Simulation summary

compound, symmetry, case, theory, remark, result
amorphous In₂O₃, -, "H atom (neighbours In at 1.99 Å (which has 4 O), In at 2.02 Å (5 O), In at 2.17 Å (5 O); nearest O at 2.43 and 2.66 Å; H at 2.12 Å) at an O vacancy holding two H (charge 0; as two H on metals; the missing O was bonded to 4 In; nearest metals In at 2.0 Å, In at 2.2 Å, In at 2.3 Å, In at 2.4 Å and In at 3.3 Å)", r²SCAN, "such values missed their lab check, which had only other elements; a learned potential made the glass", nuclear quadrupole coupling constant C_Q of ²H -0.020 MHz; EFG asymmetry parameter η 0.85
interstitial O near the interface of Al2O3 on cation-terminated In0.5Ga0.5As(001), -, "0.7 Å into the In0.5Ga0.5As from interface 2, the lower cation-terminated (001) face of In0.5Ga0.5As against Al2O3, bonded to 1 Al + 1 Ga + 1 In at charge 0, bonded to 1 Al + 1 Ga at charge -2, Fermi level at the VBM of In0.5Ga0.5As, against O2 molecules", HISS, one site in one model; the defect moves or rebonds away from this site; not converged with the cell's size; not checked against measurements, E_form(q = -2) 0.28 eV
Al(C2H5)2(EtCp) adsorbed on Al-terminated NiAl(100), -, -, detailed balance with unit sticking on RPBE//rev-vdW-DF2, "the same calculation in rev-vdW-DF2 missed its lab check on binding energies; an adsorbate's ring lies on the surface, and has nearly left its metal; some starts fell apart, so it may be short-lived", log10(kd/s⁻¹) for desorption at 200 °C 10.7; log10(kd/s⁻¹) for desorption at 300 °C 12.5; log10(kd/s⁻¹) for desorption at 400 °C 13.7
Ge–O bond cleavage in Ge(OH)₃-OSiH₃ (a cluster model of SiGe oxide) by aqueous OH⁻, -, "4 further explicit waters, etchant at 1 mol/L, associative path", LC-ωPBE-D3(BJ)/SMD//B3LYP-D4, "this method missed its lab check; in ωB97M-V/SMD it lies below a neighboring minimum, so is no barrier from that side", G(TS2) − G(separated reactants) for H transfer at 25 °C 13.8 kJ mol⁻¹
amorphous SiO2 with 4.1 OH per nm², -, "reaction O-H* + O-GeMe3* → (O)2GeMe2* + CH4 (later ligand exchange; following O-H* + GeMe4 → O-GeMe3* + CH4; the grafted Ge is bonded to one O of the surface), 1.45 nm² cell", r²SCAN+rVV10, one patch of a glass that a learned potential made, zero-point correction to the reaction barrier -0.05 eV; ZPE change from reactants to separated products -0.05 eV
gaseous ZrMe, -, name: methylzirconium, G0W0@ωB97X-D3(BJ)//ωB97X-D3(BJ), not checked against measurements; a ground state's spin is unsure, "BE of occupied level 1 (levels counted from the highest, degeneracies grouped) 6.0 eV; BE of occupied level 2 (levels counted from the highest, degeneracies grouped) 6.6 eV; BE of occupied level 3 (levels counted from the highest, degeneracies grouped) 7.0 eV; BE of occupied level 4 (levels counted from the highest, degeneracies grouped) 10.0 eV; BE of occupied level 5 (levels counted from the highest, degeneracies grouped) 13.9 eV; BE of occupied level 6 (levels counted from the highest, degeneracies grouped) 21.6 eV"
magnesium oxide, -, "substitutional Ag impurity at the Mg site, charge 0, spin 1/2, about D4h symmetry, nucleus: Ag with 6 O at 2.14 to 2.26 Å, part of the defect and with the most spin", DD-PBE0 on HSE06 geometries, -, Voronoi spin population of the atom 0.534 electrons
the reaction SiH3N(CH3)2* → SiH2N(CH3)2* + H* on Si-terminated tetragonal MoSi2(112) precovered with 8.1 Cl per nm², -, 1.24 nm² cell, rev-vdW-DF2, the layer has a lower arrangement that the search missed; the saddle has no imaginary mode on a rigid slab; the surface itself rearranges; may include a further rebuilding of the surface, TS Si···H distance (bond cleavage) 2.74 Å; net Bader charge of the adsorbate at the transition state -0.22 e; ZPE correction to the forward barrier 0.00 eV
ordered Hf₀.₅Zr₀.₅O₂, Pc, "substitutional Fe impurity at the Hf site, polar orthorhombic phase, Hf and Zr in alternate (001) planes, charge +1, spin 5/2, about C1 symmetry, nucleus: Fe with 6 O at 1.86 to 2.16 Å, part of the defect and with the most spin", r²SCAN on HSE06 geometries, "transition-metal guests' couplings missed their lab check; a lower, rearranged state exists; the orbital term is left out, and may be large", A_iso(⁵⁷Fe) -9.77 MHz; anisotropic ⁵⁷Fe hyperfine coupling constant b (A∥ = a + 2b) 2.59 MHz
amorphous In-Ga-Zn-O (In:Ga:Zn = 1:3:6), -, "Zn atom (with a share of the trapped electrons; neighbours O at 1.98, 2.01 and 2.16 Å; nearest metal Zn at 2.55 Å; 1.67 Å from the defect) at an O vacancy (charge 0; the missing O was bonded to 1 In, 1 Ga and 2 Zn; nearest metals Zn at 1.6 Å, Zn at 1.7 Å, In at 2.2 Å, Ga at 2.4 Å and Zn at 2.8 Å)", HSE06 ΔSCF on r²SCAN geometries, not checked against measurements; a learned potential made the glass, Zn 2p XPS binding energy shift vs. the mean over Zn atoms in the defect-free film -0.08 eV
aluminum arsenide, -, "As-site vacancy, net spin 1 μB at charge +2 and 0 μB at charge +1", HSE06, one charge is never the lowest (negative U); such energies were too low in their lab check, "vertical PL energy, conduction band electron captured by the defect at q = +2 1.21 eV; E_abs for hole photoemission to the valence band from q = +2 (vertical) 0.87 eV"
the reaction Sc(Me-amd)Cp2* → Sc(CH3NC(CH3)NCH2)Cp2* + H* on Al/Sc-terminated Al3Sc(111) precovered with 15.3 Al per nm², -, "2.03 nm² cell, Me-amd: N,N'-dimethylacetamidinate", r²SCAN+rVV10//rev-vdW-DF2, "the same calculation in rev-vdW-DF2 missed its lab check on clean surfaces' barriers; the surface itself rearranges; the layer rearranges into a higher form than its reference, and a lower one may exist; only an estimate, as no saddle converged", "activation barrier relative to the adsorbed reactant 1.52 eV; Ea,app (from the gas-phase reactant) 0.71 eV"